Computed values

HSE06+rVV10 on r²SCAN+rVV10 geometries run on lone W atom on a substrate-free pristine hexagonal bilayer SiO2 membrane (remark: the same calculation in r2SCAN+rVV10 missed its lab check; the top is a crossing of two electronic states) finished: energy at the top of the pass-through barrier, relative to the atom far from the sheet = 1.19 eV
rev-vdW-DF2 on r²SCAN+rVV10 geometries run on isolated Ta atom on a suspended pristine 1H-MoSe2 monolayer (remark: the same calculation in r2SCAN+rVV10 missed its lab check; the top is a crossing of two electronic states; the highest hop lies on one face, not in the crossing) finished: energy at the top of the pass-through barrier, relative to the atom far from the sheet = -2.11 eV
RPBE on r²SCAN+rVV10 geometries run on one W atom on free-standing graphene with a four-atom vacancy (one C plus its three nearest neighbours removed) whose 6 rim atoms each carry one H (remark: the same calculation in r2SCAN+rVV10 missed its lab check) finished: energy at the top of the pass-through barrier, relative to the atom far from the sheet = -1.24 eV, transition-state energy for passing through the sheet, relative to an adatom on the pristine sheet = -1.19 eV
RPBE on r²SCAN+rVV10 geometries run on lone tungsten adatom on suspended monolayer 1H-WS2 with one oxygen dopant replacing an S atom of the upper face (remark: the same calculation in r2SCAN+rVV10 missed its lab check) finished: energy at the top of the pass-through barrier, relative to the atom far from the sheet = 1.39 eV, transition-state energy for passing through the sheet, relative to an adatom on the pristine sheet = 2.20 eV
rev-vdW-DF2 on r²SCAN+rVV10 geometries run on one Hf atom on free-standing pristine monolayer 1H-MoTe2 (remark: the same calculation in r2SCAN+rVV10 missed its lab check; the top is a crossing of two electronic states) finished: energy at the top of the pass-through barrier, relative to the atom far from the sheet = -1.61 eV
HSE06+rVV10 on r²SCAN+rVV10 geometries run on single Ta adatom on a free-standing pristine InSe monolayer (remark: the same calculation in r2SCAN+rVV10 missed its lab check; the atom pulls one of the sheet's from its place) finished: energy at the top of the pass-through barrier, relative to the atom far from the sheet = -3.42 eV
r²SCAN+rVV10 run on Mo adatom on free-standing single-layer hexagonal BN with a four-atom vacancy (one N plus its three nearest neighbours) whose 6 rim atoms are singly H-terminated (remark: this method missed its lab check) finished: energy at the top of the pass-through barrier, relative to the atom far from the sheet = 1.58 eV, transition-state energy for passing through the sheet, relative to bulk Mo = 7.57 eV, transition-state energy for passing through the sheet, relative to an adatom on the pristine sheet = 1.83 eV
RPBE-D3(0) on r²SCAN+rVV10 geometries run on single N atom interacting with a perfect free-standing monolayer of 1H-WS2 (remark: r2SCAN+rVV10 missed the one such barrier measured; bonds of the sheet break open; partly strain, at r2SCAN+rVV10's lattice constant) finished: ΔE from the free atom to the saddle point for through-sheet diffusion = 0.46 eV, energy relative to ½ N2 (at the transition state for passing through) = 5.49 eV
rev-vdW-DF2 on r²SCAN+rVV10 geometries run on Hf adatom on free-standing single-layer hexagonal BN with a four-atom vacancy (one N plus its three nearest neighbours) whose 6 rim atoms are singly H-terminated (remark: the same calculation in r2SCAN+rVV10 missed its lab check) finished: energy at the top of the pass-through barrier, relative to the atom far from the sheet = 0.21 eV, transition-state energy for passing through the sheet, relative to an adatom on the pristine sheet = 0.98 eV
HSE06+rVV10 on r²SCAN+rVV10 geometries run on single Zr atom on S-deficient freestanding monolayer 1T-SnS2, one S atom removed from the top surface (remark: the same calculation in r2SCAN+rVV10 missed its lab check; may not be converged; the highest hop lies on one face, not in the crossing) finished: energy at the top of the pass-through barrier, relative to the atom far from the sheet = -6.05 eV, transition-state energy for passing through the sheet, relative to an adatom on the pristine sheet = 0.12 eV
HSE06-D3(BJ) on r²SCAN+rVV10 geometries run on one carbon atom on suspended monolayer 1H-WS2 with a single top-side sulfur vacancy (remark: r2SCAN+rVV10 missed the one such barrier measured; bonds of the sheet break open; partly strain, at r2SCAN+rVV10's lattice constant) finished: ΔE from the free atom to the saddle point for through-sheet diffusion = -1.88 eV
RPBE on r²SCAN+rVV10 geometries run on one Ni atom on free-standing graphene with a six-atom hole (one ring) whose 6 rim atoms each carry one F (remark: the same calculation in r2SCAN+rVV10 missed its lab check) finished: energy at the top of the pass-through barrier, relative to the atom far from the sheet = 0.14 eV, transition-state energy for passing through the sheet, relative to an adatom on the pristine sheet = 0.89 eV